Calculated properties

CdSnSb$_{2}$ (cadmium tin antimonide), thin (11$\bar{2}$0)-oriented layer, approximately 7 Å thick, indexed in the ordered unit cell, with P on the outermost Sb sites by PBE → mean nearest-neighbour distance 2.679 Å, separation of the outermost nuclei along the surface normal 4.915 Å, nearest-neighbour distance from a substitution site to the rest of the slab 2.482 Å
LiRuGa2, (110) film, about 11 Å thick, with In for the outermost Ga by LDA → near-Fermi-level density of states (DOS, window half-width ≈ 0.2 eV) 0.526 states/eV per atom
Cd2SeTe [R3m], (11-20) surface, 8.9 Å film by PBE → calculated bandgap 1.40 eV
Hf$_{2}$ZrC$_{3}$ (hafnium zirconium carbide) [P$\bar{3}$m1], neutral antisite Zr on the Hf sublattice, supercell of 24 atoms by PBEsol → mean outward displacement of first-shell atoms from the defect site 0.013 Å, largest displacement of a host atom 0.013 Å
ordered Ge$_{2.5}$Si$_{0.5}$N$_{4}$ [R$\bar{3}$m], C atom occupying a N lattice site (next to 4 Ge), 1/16 substitution by PBE → lattice constant a 5.818 Å, c lattice constant 14.36 Å, average bond length at the dopant site (4 nearest neighbors) 1.978 Å, relative change in volume per atom 0.956 %
wurtzite CdSe [P63mc], (11-20) surface, 6.4 Å film by LDA (remark: doubtful: it includes the strain energy of another functional's geometry) → E$_{surf}$ 0.42 J m⁻²
1T-PtSe$_{2}$, two-dimensional structure, 2L by r²SCAN → electron affinity (EA) 4.69 eV
ordered ZrSi$_{0.5}$Ge$_{0.5}$ (010) [P2$_{1}$/m], 3.9-Å-thick slab by rev-vdW-DF2 → near-Fermi-level density of states (DOS, window half-width ≈ 0.2 eV) 0.715 states/eV per atom
CdZnSSe [P3m1], (11-20) surface, 4.1 Å film by PET-OMAD-S (machine-learned potential) → E$_{surf}$ 0.32 J m⁻²
In$_{4}$Ga$_{2}$As$_{2}$PSb$_{3}$ [C2] by LDA → formation enthalpy -0.17 eV per atom
RuNiSi$_{2}$ (ruthenium nickel silicide) [P2$_{1}$], (100) surface plane, 13.7-Å-thick slab by PBEsol → work function φ 4.45 eV
SnGe$_{2}$S$_{3}$Se$_{3}$ [P31m], two-dimensional structure, 2L by r²SCAN+rVV10 → cleavage energy E$_{cl}$ 0.29 J m⁻²